| crystal | symmetry | method | average distance from the Cd site to its 2 nearest neighbors [angstrom] |
|---|---|---|---|
| CdCN₂ (cadmium cyanamide) | C2/m | rVV10 | 2.398 |
| MgCdO2 | C2/c | DFT (PBEsol) | 2.123 |
| Mg3CdO2S2 | C2 | r2SCAN meta-GGA | 2.257 |
| C2CdN2S2 | P21/c | r2SCAN+D3(BJ) | 2.300 |